DFT results

Si•(Si₂Ge) dangling bond near the SiO<sub>2</sub>/Si<sub>0.75</sub>Ge<sub>0.25</sub>(110) interface with the Si<sub>0.75</sub>Ge<sub>0.25</sub> held to the Si in-plane lattice, 0.8 Å into the Si0.75Ge0.25 from interface 2, total charge +1, reaction: Si-H + H in a bond of the channel → bare Si + H2 / HISS (remark: one path at one site in one model; an end point may not be fully relaxed; the path dips below its end; the same calculation in HSE06 missed its lab check) / final-state energy minus the summed energies of the lone neutral dangling bond, gas-phase H<sub>2</sub> and a hole at the Si<sub>0.75</sub>Ge<sub>0.25</sub> valence band edge: 0.16 eV